Calculated properties

The reaction O(surface) + Br2(g) → 2 Br(surface) + 1/2 O2(g) on Br-substituted m-WO3(001), initially bare, with 0.9 O per nm² removed and 2 Br added for each (1.08 nm² surface cell) was studied in r²SCAN+rVV10 (remark: not checked against measurements), where its ΔEr averaged over coverage from 0 to this value equals 0.89 eV. Within HSE06//r²SCAN+rVV10, the reaction O(surface) + Cl2(g) → 2 Cl(surface) + 1/2 O2(g) on previously adsorbate-free (110) face of rutile-structure GeO2 in which 2 chlorine atoms take the place of each of 0.9 oxygen atoms per nm² (1.07 nm² surface cell) (remark: not checked against measurements; sensitive to the slab's thickness) is found to have a ΔEr averaged over coverage from 0 to this value of -0.27 eV. Within r²SCAN, Cl_C in 3C-SiC (total spin moment of 1 μB in the +2 charge state and 0 μB in the +1 charge state) (remark: this method missed its lab check) is found to have an E(+2/+1) - E_VBM of 1.30 eV and an E_CBM - E(+2/+1) of 0.42 eV. Within r²SCAN with HSE06 band edges, interstitial Mn in CuAu-ordered GaAlAs2 [P-4m2] (an ordered alloy) (remark: a lower state may be missing) is found to have a zero-phonon energy for hole capture at a centre of charge +1 of 1.07 eV, a reorganisation energy λ for hole capture by a centre of charge +1 of 0.60 eV, a mean phonon energy Eph for capture of a hole by the +1 charge state of 22 meV, a HR factor S, lower limit (h⁺ capture, charge state +1) of 27.6, a classical activation barrier to radiationless hole capture at a centre of charge +1 of 0.09 eV and a 300 K emission peak width (FWHM) for capture of a VBM hole by the +1 charge state of 0.43 eV. An O atom (of a hydroxyl; neighbours Zn at 2.06 Å (which has 4 O), In at 2.28 Å (6 O), In at 2.32 Å (5 O); H at 0.969 Å; 0.97 Å from the defect) at interstitial H (charge -1; as a hydroxyl; nearest metals Zn at 2.4 Å, In at 2.6 Å, In at 2.7 Å, In at 3.0 Å and In at 3.3 Å) in amorphous 4:1:1 indium-gallium-zinc oxide was studied in HSE06 ΔSCF on r²SCAN geometries (remark: a learned potential made the glass; metals trap two of the electrons, and in HSE06 such forms are almost never as stable as charge +1; includes a lasting rearrangement of the glass; without the cell's charged background, about 0.2 eV higher per unit of positive charge), where its ΔBE(O 1s) relative to the O mean in the defect-free film equals 1.69 eV. Within DD-PBE0 on HSE06 geometries, N_O-Y_Hf in monoclinic HfO2 [P2_1/c] (charge +3, spin 1/2, on the O site with 3 Hf at a mean 2.08 Å, about C1 symmetry, nucleus: Y with 6 O at 2.11 to 2.30 Å and 1 N at 2.95 Å, part of the defect, 2.95 Å from the atom with the most spin) is found to have a spin-up minus spin-down electron count in the atom's Voronoi cell of -0.001 electrons. a layer of atomic H on the Ni-terminated δ-Ni2Si(100) surface (axes b < a < c, 9.6 H atoms/nm²) was studied in rev-vdW-DF2 (remark: this method missed its lab check on pure metals; the clean slab may be magnetic; metastable, as a structure with two adatoms bonded lies lower), where its mean adsorption energy of H per atom, gas-phase ½ H2 reference, negative if exothermic equals -0.25 eV. the reaction Pt(CH2CHCH2)2* → Pt(CH2CHCH2)(CH2CHCH)* + H* on Si-terminated PtSi(011) (axes b < a < c) precovered with 3.8 CH3 per nm² (surface cell area 1.58 nm²) was studied in harmonic transition-state theory on RPBE//rev-vdW-DF2 (remark: the layer rearranges into a higher form than its reference, and a lower one may exist; the barrier may be too high, as the path starts above the reactants' lowest state; the barrier may be too low, as DFT didn't follow the whole path; may be too fast, as any rise to the separated fragments isn't counted), where its lg(k_fwd/s⁻¹) at 200 °C equals -0.4, its lg(k_fwd/s⁻¹) at 300 °C equals 2.0 and its lg(k_fwd/s⁻¹) at 400 °C equals 3.7.